RPBE ΔSCF on r2SCAN+rVV10 geometries gives a surface Ir atom (bonded to 9 Ir, and to Cl and Ta of the adsorbate; 1.2 Å below the adsorbate-free surface's top heavy atom) beside reacted TaCl5 (split into Cl4Ta (on Ir and O) and Cl (on Ir)) on Ir(111)-(2×2)-O (θ = 1/4, fcc sites) (coverage = 0.98/nm2) (remark: its lab check passed, but had no case like this; other products may be lower) a core-level Ir 4f7/2 binding energy (from the Fermi level, calibrated to one measured line) of 60.64 eV and a core-level Ir 4f7/2 binding-energy shift (relative to the substrate's own line) of -0.16 eV.